## O2 on Mo(110), with oxygen at 3/4 ML
the mean of r²SCAN and BEEF-vdW results
remark: may be unconverged
work function before O2 adsorption: 6.04 eV

## O2 on the W(110) surface with 3/4 monolayer of preadsorbed oxygen
BEEF-vdW (Quantum ESPRESSO) results
remark: may be unconverged
work function before O2 adsorption: 6.18 eV

## O2/Os(0001) (strain ε = -3%, θ_O = 1/2 ML)
BEEF-vdW (Quantum ESPRESSO) results
remark: may be unconverged
work function before O2 adsorption: 6.08 eV

## O2/Re(0001) (strain ε = -4.8%, θ_O = 3/4 ML)
BEEF-vdW (Quantum ESPRESSO, free layers: 2, layers: 4) results
remark: may be unconverged
work function before O2 adsorption: 6.78 eV